Calculated properties

With HSE, we obtain for the (H_{i} + F_{i}) complex in diamond-cubic Ge (Fd-3m, No. 227) (at the measured lattice, charge 0, C3v symmetry) (remark: the structure may be metastable in r2SCAN) a length of the shortest H–Ge bond at the defect center in a supercell of 64 lattice sites with single-k-point sampling of 1.550 Å and a length of the F–Ge bond at the defect center in a supercell of 64 lattice sites with single-k-point sampling of 1.882 Å.

With harmonic transition-state theory on optB88-vdW//rev-vdW-DF2, we obtain for the reaction cyclo[CH2CH2CH2CH2CH2CH2CHCH]* → cyclo[CH2CH2CH2CHCH2CH2CHCH]* + H* on Al/Ir-terminated IrAl(110) (remark: the same calculation in rev-vdW-DF2 missed its lab check on barriers) a log10(k_f/s⁻¹) at 200 °C of -0.6, a log10(k_f/s⁻¹) at 300 °C of 1.7, a log10(k_f/s⁻¹) at 400 °C of 3.3, a log10 of the site-normalized backward rate constant in s⁻¹ at unit coverages, 300 °C of 5.1 and a log10 of the reactive sticking probability at 300 °C of -3.3.

With rev-vdW-DF2//r2SCAN+rVV10, we obtain for the reaction Si-H* + aniline → Si-NHPh* + H2 on dimerized Si(100)-(2×1) slab bearing one OH per dimer along one side of the row and one H per dimer along the other (1.18 nm² cell) (remark: r2SCAN+rVV10 missed its lab check on barriers) a surface reaction barrier starting from the adsorbed state of 1.78 eV and an E_TS − E(separated reactants) of 1.02 eV.

Calculations on H_{i} in cubic Cu (Fm-3m, No. 225) (108-site supercell) with r²SCAN (remark: not checked against measurements) yield an energy gain over off-centre hydrogen on a vacant copper site, with any replaced atom transferred to the bulk of 0.87 eV.

With transition-state theory on ωB97M-V//r2SCAN+rVV10, we obtain for isopropoxodimethylaluminium adsorbed on a full inhibitor layer of (dimethylamino)trimethylsilane (bound by SiMe3(NMe2) + H* → SiC3H9* + C2H7N; 2.7 per nm²), less one molecule per cell, on amorphous Al2O3 with 7.2 OH per nm² (1.11 nm² cell) (remark: not checked against measurements; one patch of a glass that a learned potential made; the slab has a lower form; with estimated vibrations) an Arrhenius activation energy of molecular desorption at 250 °C of 2.28 eV, a decadic logarithm of the molecular desorption rate constant in s⁻¹ at 150 °C of -6.5, a decadic logarithm of the molecular desorption rate constant in s⁻¹ at 250 °C of -1.3 and a decadic logarithm of the molecular desorption rate constant in s⁻¹ at 350 °C of 2.2.

With rev-vdW-DF2, we obtain for a single N-for-Si substitution 4.4 Å under the mixed Co–Si termination of CoSi(100) (remark: this method missed its lab check on pure metals; the clean slab may be magnetic) a substitution energy E_sub with NH3 gas minus 3/2 H2 as the N reservoir and solid Si as the Si reservoir of 4.27 eV.

With r2SCAN on HSE06 geometries, we obtain for B on Ge's site next to interstitial H in zinc-blende SiGe (F-43m) (an ordered alloy, charge -1, spin 1/2, about C3v symmetry, nucleus: Si with 1 H at 1.75 Å and 3 Ge at 2.37 Å, with the most spin) (remark: this charge is never the stable one; probably depends on the cell's size; the isotropic part lacks core polarization) a ²⁹Si isotropic hyperfine coupling constant of -173 MHz and an A_dip(²⁹Si) (A∥ = A_iso + 2A_dip) of -30.0 MHz.

With r2SCAN on r2SCAN+rVV10 geometries, we obtain for a surface Ru atom (bonded to 6 Al and 4 Ru, and to F and B of the adsorbate; 0.1 Å above the adsorbate-free surface's top heavy atom; one of 2 alike) beside intact adsorbed BF3 on pristine RuAl (110) facet (coverage 1.00 per nm²) a net Bader charge of the ruthenium atom in the ground state of -1.58 e and a Bader charge of Ru with the core hole (hole charge included) of -1.43 e.

Calculations on wurtzite GaN co-doped with Li (16.7% of cation sites) and Nb (16.7% of cation sites) (stress-free, one quasi-random Ga32Li8Nb8N48 cell) with r2SCAN+rVV10 yield a cell volume per cation of 23.52 Å3, a c-to-a ratio of 1.574 and a u_avg (wurtzite internal parameter) of 0.3881.

With PBEsol on HSE06 geometries, we obtain for Li_{Ga} in wurtzite GaN (charge -1, spin 1/2, about C3v symmetry, nucleus: Ga with 4 N at 1.88 to 1.97 Å, 3.87 Å from the atom with the most spin, mean of 6 alike) (remark: the isotropic part lacks core polarization) an isotropic hyperfine parameter a(⁶⁹Ga) of -9.47 MHz and a b(⁶⁹Ga) (axial hf term, A∥ = a + 2b) of 0.32 MHz.

With optB88-vdW//rev-vdW-DF2, we obtain for the WHCl4* + H* → WCl4* + H2* step on the (110) surface of W (remark: the same calculation in rev-vdW-DF2 missed its lab check; only an estimate, as no saddle converged) a reaction barrier referenced to the separately adsorbed reactants of 1.37 eV.

With r2SCAN+rVV10//rev-vdW-DF2, we obtain for SiFN(CH3)2(a) → SiN(CH3)2(a) + F(a) on the Si-terminated (10-12) face of NbSi2 (remark: not checked against measurements) a surface reaction energy ΔE, each adsorbate in its own cell of 0.08 eV.

Calculations on HCOOH adsorbed on Rh(111) precovered with 4.0 CH3C per nm² (1.01 nm² cell) with rev-vdW-DF2 yield a closest O(ads)–Rh(surf) contact of 2.20 Å, a max. O-C bond length (adsorbate) of 1.31 Å, an intra-adsorbate C–H bond length of 1.10 Å and an intra-adsorbate O–H bond length of 1.04 Å.

Calculations on a vacuum-separated HfO2 (011) slab containing 5 cation planes and constructed from the antipolar orthorhombic structure (space group Pbca) (indexed on a 10.0 × 5.2 × 5.0 Å cell, bare) with r2SCAN on r2SCAN+rVV10 geometries (remark: not checked against measurements; it may have no barrier to the lower form; only metastable) yield a surface energy per unit area (mean of both faces) of 1.93 J m-2, a ΔE_tot w.r.t. the bulk P21/c phase of 915.1 meV per cation and an abs. face-to-face vacuum-level offset of 0.00 eV.

Calculations on dissociative ionization of gaseous Ga(CF3) to Ga + CF3⁺ + 2 e⁻ by electron impact with B2GP-PLYP-D3(BJ)//ωB97X-D3(BJ) (remark: not checked against measurements) yield a thermodynamic threshold (T = 0 K) of 11.82 eV.

Calculations on restructured clean β-Ga2O3(010) after a surface uptake of 5.1 HBr nm⁻² (1.37 nm² cell) with r2SCAN+rVV10 (remark: a rebuilt layer, which a real surface needn't reach) yield a vacuum-referenced VBM of the slab's upper half of -7.31 eV and a lowest unoccupied eigenvalue of the upper half of the slab, aligned to the vacuum level of -3.88 eV.

With r2SCAN on HSE06 geometries, we obtain for C_{O} in monoclinic HfZrO4 (hafnium zirconium oxide) (Pc, No. 7) (polar orthorhombic phase, Hf and Zr in alternate (001) planes, charge +1, spin 1/2, on the O site with 2 Hf and 2 Zr at a mean 2.19 Å, about C1 symmetry) (remark: this charge is never the stable one) a net spin magnetization summed over all C sites of 0.64 electrons, a net spin magnetization summed over all Hf sites of 0.10 electrons, a net spin magnetization summed over all O sites of 0.26 electrons and a net spin magnetization summed over all Zr sites of 0.00 electrons.

Calculations on an O atom (bonded to 1 In and 2 Ga at 1.85 to 2.13 Å) (the 3rd highest in coupling of 3 such) in a-InGaO (In:Ga = 1:5) (defect-free, quenched sample 2) with HSE06 on r2SCAN geometries (remark: such values missed their lab check; a learned potential made the glass) yield a nuclear quadrupole coupling constant C_Q of ¹⁷O of 5.67 MHz.

Calculations on RuF adsorbed on Ru(0001) precovered with 3.9 O per nm² (1.02 nm² cell) with r2SCAN+rVV10//rev-vdW-DF2 (remark: the same calculation in rev-vdW-DF2 missed its lab check on clean surfaces) yield a formation energy, ΔE_form, using solid Ru, HF gas and H2 gas as references of 0.97 eV and a change in adsorbate binding energy from the clean surface (positive = weakened, negative = strengthened) of 0.79 eV.

Calculations on the gas-phase reaction SiCl3(CH2CH2CH3) + Si(NH2)3 → SiCl2(CH2CH2CH3) + SiCl(NH2)3 (second reactant: a molecular model of a K centre, which is a threefold Si with an unpaired electron; surface modeled: silicon nitride) with r2SCAN-D4//ωB97X-D3(BJ) (remark: not checked against measurements) yield a Δ_rH(298 K) of -30.0 kJ mol⁻¹.

With r2SCAN+rVV10//rev-vdW-DF2, we obtain for SiFI2(a) → SiFI(a) + I(a) on the Si-terminated (110) face of Mo3Si (remark: not checked against measurements) a surface reaction energy ΔE, each adsorbate in its own cell of 0.11 eV.

Calculations on the reaction Co(OCH3)* + Cl* + CH3OH(g) → Co(OCH3)2* + HCl(g) at a top Co atom (originally bonded to 5 Cl) on CoCl2(10-14) (1.49 nm² cell) with r2SCAN+rVV10 (remark: not checked against measurements) yield a ligand-uptake reaction energy of 0.40 eV.

With r²SCAN, we obtain for 1L-NbOBr2 in the NbOI2-type phase (at +1% biaxial strain, in a form with the cell's two metals shifted opposite ways, on the polar form's lattice) (remark: not checked against measurements) an E − E_polar of 11.93 meV per 8-atom cell.

Calculations on a Si dangling bond backed by three Si atoms near the interface of SiO2 on Si0.75Ge0.25(001) under strain to Si (0.8 Å into the Si0.75Ge0.25 from interface 2, total charge 0, reaction: Si• + HF → Si-F + H) with r²SCAN (remark: one path at one site in one model; the released atom ends up bonded, not free; the products have a lower arrangement; not checked against measurements) yield a reverse barrier of 1.41 eV and an energy difference between final and initial states, E_f − E_i of -0.37 eV.